Simulation summary

According to r2SCAN+rVV10, a neutral vacant Ta site in W2TaN3 [R32] (periodic cell with 24 atoms) has a DOS within ~0.4 eV of E_F of 0.305 states/eV per atom.